Calculated properties

Q: What does r²SCAN+rVV10 give for amorphous 83.5In2O3-16.5SiO2 (mol%) (remark: a learned potential made the glass)?
A: The density is 6.520 g/cm^3, the Young's modulus of elasticity is 104 GPa, the mean number of nearest neighbours around a cation is 5.49, the avg. bond length is 2.123 Å and the formation energy relative to the pure elements is -1.90 eV/atom.

Q: What does r2SCAN give for amorphous 71.8HfO2-25.6SiO2-2.6La2O3 (mol%) (remark: a learned potential made the glass)?
A: The total dielectric constant (electronic + ionic) is 14.6.

Q: What does r²SCAN+rVV10 give for amorphous 83.5Ta2O5-16.5ZnO (mol%) (remark: a learned potential made the glass)?
A: The density is 7.561 g/cm^3, the Young's modulus of elasticity is 97.4 GPa, the mean number of nearest neighbours around a cation is 5.58, the avg. bond length is 1.964 Å and the formation energy relative to the pure elements is -2.95 eV/atom.

Q: What does r²SCAN with HSE06's shift give for amorphous 40.2ZnO-31SnO2-14.9In2O3-13.8SiO2 (mol%) (remark: a learned potential made the glass)?
A: The index of refraction (n) for 633 nm light is 2.010.